Simulation summary

Within DFT (r2SCAN), a (110) film of Cs2NaTiCl6 (about 11 Å thick, with F for the outermost Cl) is found to have a VBM depth below vacuum of 3.8 eV.

Within hybrid DFT (HSE06), the (100) surface of VRh (space group Cmmm) (11.5 Å film) (remark: doubtful: it includes the strain energy of another functional's geometry) is found to have a surface energy of 3.3 J m-2.

Within DFT (PBEsol), a (001) slab of Cu3Au2 (about 15 Å thick, with Pd for the outermost Au) is found to have an average distance from each atom to its closest neighbor of 2.536 Å, a thickness t measured between outermost atomic centres of 12.36 Å and a distance from a substituent to the closest unsubstituted atom of the slab of 2.546 Å.

trigonal CuRh3Fe2 (10-10) (space group P-3m1, #164) (10.8 Å film) was studied in DFT (PBEsol) (remark: doubtful: the cell's symmetry or starting geometry may have kept it from a lower structure), where its surface energy equals 2.6 J m-2.

tetragonal V2TiN (space group P4/nmm, #129) was studied in r2SCAN-L, where its theoretical Eg equals 0.0 eV.

Within DFT (r2SCAN), a neutral vacant Al site (site 3 of 8) in monoclinic ordered AlP0.125As0.625Sb0.25 (space group Cm, #8) (32-atom cell) (remark: doubtful: the moment doesn't fit the electron count, so bands are partly filled on this k-mesh) is found to have a total spin moment per cell of 1.34 Bohr magnetons and a highest spin magnetic moment among all atomic sites of 0.236 Bohr magnetons.

orthorhombic Ti4MgN5 (001) (space group Immm, #71) (14.9 Å film) was studied in hybrid DFT (HSE06), where its workfunction equals 3.2 eV.

Within rev-vdW-DF2, a neutral P interstitial in Al5P4Sb (space group I-4) (40-atom cell) (remark: doubtful) is found to have a theoretical largest eigenvalue gap in the neighborhood of the Fermi level of 0.236 eV.

Within DFT (r2SCAN), monoclinic TiSc4O4Se4 (100) (space group C2/m, #12) (19.7 Å film) is found to have a surface energy of 0.9 J m-2.

Within SevenNet-0 (machine-learned potential), a neutral native Cd interstitial in monoclinic Cd6S2Se3Te (space group Pm, #6) (24-atom cell, from the pure elements) is found to have a ΔEf of 1.0 eV.

A 2D slab of MgSb2F8 was studied in DFT (PBEsol), where its VBM depth below vacuum equals 6.9 eV.

Within mTASK, Au substituting for Fe in Fe2Al3Si (space group Fd-3m) (1 in 8) (remark: doubtful: the cells may be in different spin or electronic states, so their differences needn't come from the stated change) is found to have an average DOS within approximately ±0.4 eV of the Fermi level of 0.416 states/eV per atom and a total spin moment per cell of 2.816 Bohr magnetons.

monoclinic lanthanum diantimonide (010) (space group P21/c, #14) (14.5 Å film) was studied in WC, where its workfunction equals 3.5 eV.

rhombohedral K2B2ZrO6 (space group R-3m, #166) was studied in hybrid DFT (HSE06), where its theoretical largest eigenvalue gap in the neighborhood of the Fermi level equals 5.319 eV and its theoretical occupied-unoccupied gap equals 5.319 eV.

Within PET-OMat-S (machine-learned potential), monoclinic VNa3Br6 (100) (space group C2, #5) (6.7 Å film) (remark: doubtful: the cells may differ in a second way, such as a distortion that only some of them made, so their differences needn't come from the stated change) is found to have a surface energy of 0.1 J m-2.

triclinic HgCuF5 (space group P-1, #2) was studied in hybrid DFT (HSE06), where its theoretical occupied-unoccupied gap equals 2.198 eV and its highest spin magnetic moment among all atomic sites equals 1.190 Bohr magnetons.

Within LAK, tetragonal cadmium oxide (101) (space group I4/m, #87) (10.4 Å film) (remark: doubtful: it includes the strain energy of another functional's geometry) is found to have a surface energy of 0.7 J m-2. Experiment gives CdO (Fm-3m) a mean surface energy of 0.5 J/m² (rough surface enthalpy from heat of dissolution of powder, heat of solution calorimetry).

Substitutional As on the Rh site in cubic Rh3Cr (space group Pm-3m, #221) (1 in 24) was studied in GAM (remark: doubtful), where its average DOS within approximately ±0.4 eV of the Fermi level equals 1.044 states/eV per atom, its spin polarization near EF equals 32.13 % and its highest spin magnetic moment among all atomic sites equals 2.558 Bohr magnetons.

tetragonal ordered BeGe0.5Si0.5As2 (space group I-4, #82) was studied in OFR2, where its direction-averaged hole mass mh (harmonic mean) equals 0.215 m0.

Within DFT (r2SCAN), the (010) surface of CsBeBr3 (space group Cmc21) (14.2 Å film) is found to have an average distance from each atom to its closest neighbor of 2.470 Å and a smallest interatomic separation of 2.134 Å.

Ru3WNi2Cu2Al8 (space group Fmmm) was studied in DFT (PBEsol) (remark: doubtful: the cell and its end members may not have kept one structure), where its energy relative to the composition-weighted average of Ru2NiCuAl4 and W2NiCuAl4 in their Pmmm forms equals 65.68 meV/atom.

monoclinic TiZr2N2 (001) (space group C2/m, #12) (11.3 Å film) was studied in DFT (PBEsol), where its surface energy equals 2.3 J m-2.

A 2D slab of monoclinic PdMnO4 (space group C2/m, #12) (1 layer) was studied in DFT (r2SCAN) (remark: not the ground state), where its VBM depth below vacuum equals 8.2 eV.

Within PET-OMAD-S (machine-learned potential), rhombohedral Ca4Se3 (10-11) (space group R-3m, #166) (10.6 Å film) (remark: doubtful: the cells may differ in a second way, such as a distortion that only some of them made, so their differences needn't come from the stated change) is found to have a surface energy of 0.8 J m-2.

Substitutional Pb on the Ca site in antiperovskite TlCa3N (1 in 24) was studied in DFT (r2SCAN), where its a-axis lattice constant equals 4.914 Å, its mean dopant-site bond length (CN = 2) equals 2.669 Å and its change in average atomic volume equals -0.161 %.

Within r2SCAN+rVV10, TaWSe2Te2 (space group P3m1) is found to have an a-axis lattice constant of 3.492 Å and a c-axis length of 27.23 Å.

A15 IrV3 (space group Pm-3n, #223) was studied in MS1, where its average DOS within approximately ±0.4 eV of the Fermi level equals 0.668 states/eV per atom.

Within DFT (PBEsol), substitutional Ge on the Bi site in monoclinic BiCaS2Cl (space group C2/m, #12) (1 in 6) is found to have a ΔE_sub of 1.0 eV.

A neutral native Se interstitial in triclinic GaInZnSe3Te (space group P1, #1) (35-atom cell, from the pure elements) was studied in DFT (PBEsol), where its ΔEf equals 1.2 eV.

NbTe4 (space group C2/c) was studied in DFT (PBEsol), where its a-axis lattice constant equals 9.182 Å, its unit cell dimension b equals 9.202 Å and its c-axis length equals 6.780 Å.

Within DFT (r2SCAN), neutral Sn on the Pt site (site 4 of 4) in tetragonal Sn2ZnPt9 (space group P4/mmm, #123) (24-atom cell) is found to have an average DOS within approximately ±0.4 eV of the Fermi level of 0.290 states/eV per atom.

Within HLE16, monoclinic BeK2O2 (010) (space group P21/c, #14) (5.7 Å film) is found to have a VBM depth below vacuum of 3.4 eV.